A substitutional Mn impurity in Si (charge +1, spin 1, about Td symmetry, nucleus: Si with 3 Si at 2.35 Å and 1 Mn at 2.49 Å, 2.49 Å from the atom with the most spin, mean of 4 alike) was studied in DFT-HSE06 (remark: may be spin-contaminated; the isotropic part lacks core polarization), where its ²⁹Si principal hyperfine coupling constant (smallest in magnitude) equals 39.6 MHz, its ²⁹Si A-tensor principal component of second-largest magnitude equals 39.6 MHz and its ²⁹Si HF tensor principal value Aii (largest in magnitude) equals 87.7 MHz.